First-principles data

HSE gives Ca_Hf–W_Hf in monoclinic hafnium oxide [P2_1/c, no. 14] (charge -1, spin 1/2, about C1 symmetry, nucleus: Ca with 7 O at 2.20 to 2.41 Å, part of the defect, 3.28 Å from the atom with the most spin) (remark: the isotropic part lacks core polarization) a ⁴³Ca Fermi-contact hyperfine constant of -2.23 MHz and an anisotropic ⁴³Ca hyperfine constant b (A∥ = a + 2b) of -0.27 MHz.
HSE predicts that a Ca_Sn center in cassiterite (tin dioxide) (charge +1, spin 3/2, about Cs symmetry, nucleus: Ca with 6 O at 2.16 to 2.36 Å, part of the defect, 2.29 Å from the atom with the most spin) (remark: the ground state is unsure; the isotropic part lacks core polarization) has a ⁴³Ca Fermi-contact hyperfine constant of 2.94 MHz and an anisotropic ⁴³Ca hyperfine constant b (A∥ = a + 2b) of -0.09 MHz.
HSE predicts that Ca_Al–Y_Al in alpha-alumina [R-3c, no. 167] (charge 0, spin 1/2, about C1 symmetry, nucleus: Ca with 6 O at 2.04 to 2.47 Å, part of the defect, 2.47 Å from the atom with the most spin) (remark: the isotropic part lacks core polarization) has a ⁴³Ca Fermi-contact hyperfine constant of 4.09 MHz and an anisotropic ⁴³Ca hyperfine constant b (A∥ = a + 2b) of -0.68 MHz.
DD-PBE0 on HSE06 geometries gives Ca_Al–Ca_Al in aluminum nitride (AlN) (charge 0, spin 1, about C1 symmetry, nucleus: Ca with 5 N at 2.16 to 2.70 Å, part of the defect, 2.27 Å from the atom with the most spin) (remark: the isotropic part lacks core polarization) a ⁴³Ca Fermi-contact hyperfine constant of -5.55 MHz and an anisotropic ⁴³Ca hyperfine constant b (A∥ = a + 2b) of -4.34 MHz.